Computed values

Calculations on WAlC2 (space group P-6m2) with r²SCAN yield a net magnetization of 0.00 μB/atom.
Calculations on Ni2CuBe (space group Fm-3m) with r²SCAN yield a net magnetization of 0.00 μB/atom.
With GGA-PBEsol, we obtain for Ni3Be2Si2 (space group R-3m) a net magnetization of 0.00 μB/atom.
Calculations on Mn4Si7 (space group P-4c2) with r²SCAN (remark: the magnetic order is undecided) yield a net magnetization of 0.00 μB/atom.
Calculations on BaMgHg (space group P63/mmc) with r²SCAN yield a net magnetization of 0.00 μB/atom.
Calculations on Pb6Bi (space group R-3m) with r²SCAN+rVV10 yield a net magnetization of 0.00 μB/atom.
Calculations on Na5As2H (space group P4mm) with r²SCAN yield a net magnetization of 0.00 μB/atom.
Calculations on TlNbO4 (space group C2/c) with r²SCAN yield a net magnetization of 0.00 μB/atom.
Calculations on platinic oxide (PtO2) (space group Pnma) with r²SCAN yield a net magnetization of 0.00 μB/atom.
With HSE06+D3, we obtain for KC2N2 (space group Immm) a net magnetization of 0.00 μB/atom.
With r²SCAN, we obtain for barium zinc oxide (BaZnO2) (space group P3121) a net magnetization of 0.00 μB/atom.
With r²SCAN, we obtain for ScZrInN (space group P-3m1) a net magnetization of 0.00 μB/atom.
Calculations on Pd2PtCdTl2 (space group Cmmm) with r²SCAN yield a net magnetization of 0.00 μB/atom.
With r²SCAN, we obtain for LaAlN2 (space group C2/c) a net magnetization of 0.00 μB/atom.
With BEEF-vdW, we obtain for strontium tellurite (SrTeO3) (space group P1) a net magnetization of 0.00 μB/atom.
With r²SCAN, we obtain for U2Os3Ga (space group P63/mmc) a net magnetization of 0.43 μB/atom.
Calculations on TiCuBe2 (space group Fm-3m) with r²SCAN+rVV10 (remark: the magnetic order is undecided) yield a net magnetization of 0.00 μB/atom.
Calculations on CeCrF6 (space group R-3) with r²SCAN+U yield a net magnetization of 0.00 μB/atom.
With r²SCAN, we obtain for LuAc2GaO6 (space group Fm-3m) a net magnetization of 0.00 μB/atom.
Calculations on HfAs (space group P63/mmc) with r²SCAN+rVV10 yield a net magnetization of 0.00 μB/atom.
Calculations on chalcopyrite BeSiAs2 with HSE yield a net magnetization of 0.00 μB/atom.
Calculations on RbAsCl6 (space group R-3) with rev-vdW-DF2 yield a net magnetization of 0.00 μB/atom.
With r²SCAN, we obtain for KNa3S4 (space group P-3m1) a net magnetization of 0.00 μB/atom.
With r²SCAN, we obtain for KW2O6 (space group P4/mmm) a net magnetization of 0.00 μB/atom.
Calculations on PbV2Cl6 (space group R3) with r²SCAN+rVV10 yield a net magnetization of 0.00 μB/atom.
Calculations on ordered Hf0.5Ti0.5Ru (space group R-3m) with r²SCAN yield a net magnetization of 0.00 μB/atom.
Calculations on LiNb2O4H (space group R-3m) with rev-vdW-DF2 yield a net magnetization of 0.00 μB/atom.
Calculations on Ti2MoGa (space group Fm-3m) with r²SCAN yield a net magnetization of 0.00 μB/atom.
With r²SCAN+rVV10, we obtain for InGa3Se4 (space group R3m) a net magnetization of 0.00 μB/atom.
With r²SCAN, we obtain for LiRu2As (space group Fm-3m) a net magnetization of 0.00 μB/atom.
Calculations on LaTc2P2 (space group I4/mmm) with r²SCAN yield a net magnetization of 0.00 μB/atom.
With r²SCAN+rVV10, we obtain for Cs2YInBr6 (space group P21/c) a net magnetization of 0.00 μB/atom.